Computed values

| formula | system | theory | result |
|---|---|---|---|
| aluminum nitride | (Hf_Al–Hf_Al) defect complex, charge -1, spin 1/2, about Cs symmetry, nucleus: N with 2 Al at 1.77 to 1.83 Å and 2 Hf at 2.09 Å, 2.09 Å from the atom with the most spin | HSE06 | isotropic ¹⁴N hyperfine coupling a 1.26 MHz; axial ¹⁴N hyperfine coupling b (A∥ = a + 2b) 1.96 MHz; net spin on the atom (in its Voronoi cell) 0.055 electrons; net s spin on the atom (in its PAW sphere) 0.001 electrons; net p spin on the atom (in its PAW sphere) 0.018 electrons |
| hexagonal boron nitride | B_N, at the measured lattice, charge -1, spin 1/2, about C3v symmetry, nucleus: N with 3 B at 1.44 to 1.45 Å, 4.08 Å from the atom with the most spin, mean of 3 alike | PBEsol on HSE06 geometries | isotropic ¹⁴N hyperfine coupling a 0.32 MHz; axial ¹⁴N hyperfine coupling b (A∥ = a + 2b) 0.21 MHz; quadrupole coupling eQVzz/h of ¹⁴N 0.10 MHz; net spin on the atom (in its Voronoi cell) 0.004 electrons |